HT-PtTiGe, (001) plane strained biaxially by -1.5%
functional: PBEsol
energy relative to the unstrained structure: 7.184 meV per atom
mean in-plane stress (negative in compression): -4.745 GPa

rock-salt CrC, -3% biaxial strain parallel to (001), zero out-of-plane strain
functional: AM05
electronic density of states near the Fermi level (within about 0.2 eV): 0.933 states/eV per atom
mean carrier speed at the Fermi energy: 3.496 10⁵ m/s
largest single-site spin moment (m_max): 0.000 Bohr magnetons
energy relative to the unstrained structure: 40.40 meV per atom
mean in-plane stress (negative in compression): -31.20 GPa

B2 AlNi
functional: HISS
electronic density of states near the Fermi level (within about 0.2 eV): 0.273 states/eV per atom
mean carrier speed at the Fermi energy: 11.03 10⁵ m/s

PtTiO4 (space group C2/m)
functional: HSE06+D3(BJ)
remark: doubtful: it includes the strain energy of another functional's geometry
E − E(Imm2): 185.0 meV per atom

Ti3VTe8 (space group R-3m)
functional: r2SCAN+rVV10
remark: doubtful: it includes the strain energy of another functional's geometry
formation enthalpy: -0.72 eV per atom

ZrCaSe3 (space group Pnma)
functional: r²SCAN
orientationally averaged effective hole mass (harmonic average): 0.583 m₀

NbSe2 (space group Fmm2)
functional: LAK
electronic density of states near the Fermi level (within about 0.2 eV): 0.903 states/eV per atom
mean carrier speed at the Fermi energy: 2.327 10⁵ m/s

MoCs3O3H3 (space group R3), uniaxially strained by +2% along [1-100]
functional: r²SCAN
remark: doubtful: the cell's symmetry or starting geometry may have kept it from a lower structure
energy relative to the unstrained structure: 0.985 meV per atom
tension-positive uniaxial stress: 0.565 GPa